Simulation summary

Calculations on the sublimation Zn4(C5H9O2)4(Et)4(s) → Zn4(C5H9O2)4(Et)4(g) (C5H9O2 has SMILES [O-]CC1CCCO1) (crystal of discrete molecules packed in I41/a, 2 f.u. in the primitive cell) with rev-vdW-DF2 (remark: this method missed its lab check on differences between like compounds) yield a zero-point energy change on sublimation of -1.4 kJ/mol. With rev-vdW-DF2, we obtain for solid C9H20BN (SMILES [BH3-][N+]12CCCCC1CCCC2) (molecular crystal, SG Pnma, 4 f.u./primitive cell) (remark: this method missed its lab check on differences between like compounds) a zero-point energy change on sublimation of -3.2 kJ/mol. Calculations on solid C6H17BClN (SMILES CC[N+]([BH2-]Cl)(CC)CC) (molecular crystal, space group P21, 2 formula units per primitive cell) with rev-vdW-DF2 (remark: this method missed its lab check on differences between like compounds) yield a zero-point energy change on sublimation of -3.8 kJ/mol. With rev-vdW-DF2, we obtain for solid Cu(C7H11N2)(C6H12) (C7H11N2 has SMILES CC([NH-])=CC1=NCCC1, C6H12 has SMILES C=CC(C)(C)C) (crystalline molecular solid of P212121 symmetry, 4 formula units per primitive unit cell) (remark: this method missed its lab check on differences between like compounds) a zero-point energy change on sublimation of -2.2 kJ/mol.